Task: estimate the r²SCAN+rVV10//rev-vdW-DF2 result for the reaction RhCp(CO)2* + O* → RhCp(CO)* + CO2* on Rh(211) precovered with 7.9 O per nm² (in-plane cell area 1.78 nm²) (remark: the same calculation in rev-vdW-DF2 missed its lab check on clean surfaces' barriers; the layer rearranges into a higher form than its reference, and a lower one may exist; an adsorbate's ring lies on the surface, and has nearly left its metal; the barrier may be too low, as DFT didn't follow the whole path; the slab's lower magnetic state isn't used).
Answer: ΔE‡ from the separately adsorbed reactants 1.85 eV